Computed values

the study of adsorption in HSE06+D4 (starting from r²SCAN's structures) predicts that the (130) surface of PdAuPb (Cmcm) has a carbon adsorption energy E_ads at the HSE06-D4 level of 4.437 eV, an adsorption energy E_ads of CH3 calculated using HSE06 with the D4 dispersion correction of 1.05 eV and a HSE06-D4 adsorption energy of C relative to that of CH3 of 3.38 eV.

the study of adsorption in HSE06+D4 (starting from r²SCAN+rVV10's structures) gives hexagonal Cs6K3AlSb4(10-12) surface (P63/mmc, hexagonal) a carbon adsorption energy E_ads at the HSE06-D4 level of 4.76 eV.